Task: estimate the DFT (PBEsol) result for a HfSiO4(0 1 0) slab (space group Cmmm) (slab thickness = 9.8 Å).
Answer: mean NN distance 1.854 Å, slab thickness d between the centres of the outermost atoms 8.889 Å and smallest interatomic separation 1.726 Å